Calculations on TiTaCrB6 in P-6m2 with r2SCAN yield a shear modulus of 238 GPa and a Young's modulus of 550 GPa.

With r2SCAN+rVV10, we obtain for monoclinic GdNbO4 a largest atomic moment of 6.88 μB, a magnetisation of 0.00 T and a lead of parallel spins over the best other order of -1 meV per magnetic atom.

Calculations on NaZnP in P4/nmm, tetragonal with LAK yield a volume of 18.8 Å³ per atom.

With r2SCAN+U, we obtain for Ag3FeSc3RhO9 in P3m1 an energy above competing phases of 28 meV/atom.

Calculations on Tl5Te2I in I4/mcm, tetragonal with r2SCAN+rVV10 yield a formation energy of -0.46 eV per atom. In the lab, it shows a formation enthalpy of -301.1 kJ/mol (298 K, EMF).

With PBE, we obtain for K2TaCl6 in Fm-3m, cubic a magnetic moment of 0.11 μB per atom.

With r2SCAN+U, we obtain for CoMnFeRuO6 in R3 a density of 5.81 g/cm³.

Calculations on ZrTiAs in P-62m, hexagonal with PBEsol yield a density of 6.90 g/cm³ and a states at Fermi level of 0.73 per eV per atom.

Calculations on GdTiO3Cl in C2/m, monoclinic with r2SCAN (remark: the magnetic order is undecided) yield a magnetic moment of 0.00 μB per atom.

Calculations on stannite Cu2CdSnSe4 with r2SCAN+rVV10 yield a density of 5.79 g/cm³, an energy above competing phases of 9 meV/atom, a cohesive energy of 3.42 eV/atom and a states at Fermi level of 0.00 per eV per atom. Experiment gives Cu2CdSnSe4 (I-42m) a density of 5.75 g/cm³ (tetragonal).

With r2SCAN, we obtain for RbHfCl3 in P6_3/mmc, hexagonal a volume of 27.0 Å³ per atom.

Calculations on KSnS3 in P-1, triclinic with r2SCAN+rVV10 yield a volume of 26.3 Å³ per atom.